Simulation summary

When the reactant complex of the gas-phase abstraction NbCl5 + CH3 → NbCl4 + CH3Cl (doublet) is calculated with ωB97M-V//ωB97X-D3(BJ) (remark: not checked against measurements), the H − H(separated reactants) at 298 K is -21.3 kJ mol⁻¹. We ran r2SCAN+rVV10 on the reaction B-N + HF → B-F + H-N of one molecule with one B-N bond in amorphous SiBCN with 8% H (modelled as Si28B24N54C8H10) (at one 1.43 Å bond picked as typical, with the attacked B bonded to 3 N, and the leaving N to 3 B at angles of 111° and 123° to the bond, with the molecule beside it, before it reacts) (remark: the glass is a bond-switching model) and found that its distance between the attacked B and the leaving N is 1.43 angstrom, its distance from the molecule-derived F to the attacked B site is 3.48 angstrom, its F(molecule)–H(transferred) distance is 0.99 angstrom and its r(leaving N···transferred H) is 3.39 angstrom.